crystal	case	theory	Ge(central)–F(leaving) Wiberg index	intrinsic atomic orbital partial charge on the central germanium atom [e]	IAO partial charge of the leaving fluorine atom [e]
second intermediate in the aqueous cleavage of the Ge-F bond of Ge(OH)3-F by water	3 further explicit waters, in pure water, associative path; at this point: adduct	ωB97M-V/SMD//B3LYP-D4	0.47	1.77	-0.66